{"compound": "Ba3Ge4(010) slab", "space_group": "Immm, no. 71", "system": "thickness t = 12.4 Å", "method": "r2SCAN+SOC", "density of states within about 0.2 eV of the Fermi level [states/eV per atom]": 0.446}
{"compound": "U2BiN2", "space_group": "I4/mmm", "system": "(101) surface, 3.7 Å film", "method": "LDA", "density of states within about 0.2 eV of the Fermi level [states/eV per atom]": 2.832, "spin polarisation near the Fermi level [%]": 96.82, "largest spin moment on one atom [μB]": 1.185}
{"compound": "MoZrGe(001) slab", "space_group": "Pnma, no. 62", "system": "thickness t = 8.3 Å", "method": "HSE12s", "density of states within about 0.2 eV of the Fermi level [states/eV per atom]": 0.572}
{"compound": "MoW5Ta", "space_group": "Fmm2, no. 42", "method": "BEEF-vdW", "density of states within about 0.2 eV of the Fermi level [states/eV per atom]": 0.417}
{"compound": "SnCuAuAg(010) slab", "space_group": "P21/m, no. 11", "system": "thickness t = 9.0 Å", "method": "GGA-PBEsol", "density of states within about 0.2 eV of the Fermi level [states/eV per atom]": 0.320}
{"compound": "VRu3Si2", "space_group": "P4/mmm", "system": "(110) surface, 6.2 Å film", "method": "HSE06", "density of states within about 0.2 eV of the Fermi level [states/eV per atom]": 0.295, "spin polarisation near the Fermi level [%]": -1.67, "largest spin moment on one atom [μB]": 1.577}
{"compound": "Bi2RhY(100) slab", "space_group": "P4/nmm, no. 129", "system": "thickness t = 9.0 Å", "method": "r2SCAN+SOC", "density of states within about 0.2 eV of the Fermi level [states/eV per atom]": 0.464}
{"compound": "AuPt2Hf", "space_group": "P4/mmm, no. 123", "method": "OFR2", "density of states within about 0.2 eV of the Fermi level [states/eV per atom]": 0.270, "mean Fermi velocity [10⁵ m/s]": 7.395}
{"compound": "Al3RhIr2Hf3(10-10) slab", "space_group": "P-62m, no. 189", "system": "thickness t = 18.6 Å", "method": "HISS", "density of states within about 0.2 eV of the Fermi level [states/eV per atom]": 0.457}
{"compound": "ZnAgSc4", "space_group": "P4/mmm, no. 123", "method": "TM", "density of states within about 0.2 eV of the Fermi level [states/eV per atom]": 1.511}
{"compound": "InTi5", "space_group": "P-62m, no. 189", "method": "r2SCAN+SOC", "density of states within about 0.2 eV of the Fermi level [states/eV per atom]": 0.822}
{"compound": "NbTa2", "system": "(10-10) film, ~12 Å slab cut parallel to the {211} planes of the cubic parent structure", "method": "r²SCAN", "density of states within about 0.2 eV of the Fermi level [states/eV per atom]": 1.395}
{"compound": "Rh2Sr(10-10) slab", "space_group": "P63/mmc, no. 194", "system": "thickness t = 4.7 Å", "method": "GGA-PBEsol", "density of states within about 0.2 eV of the Fermi level [states/eV per atom]": 1.239}
{"compound": "TaHfC2(110) slab", "space_group": "P4/nmm, no. 129", "system": "thickness t = 11.3 Å", "method": "GGA-PBEsol", "remark": "doubtful", "density of states within about 0.2 eV of the Fermi level [states/eV per atom]": 0.283}
{"compound": "Zr2Ru3PdSi3", "space_group": "Amm2", "system": "(110) surface, 7.1 Å film", "method": "HSE12", "density of states within about 0.2 eV of the Fermi level [states/eV per atom]": 0.353}
{"compound": "W5Ta4(101) slab", "space_group": "I4/mmm, no. 139", "system": "thickness t = 12.1 Å", "method": "BEEF-vdW", "density of states within about 0.2 eV of the Fermi level [states/eV per atom]": 0.822}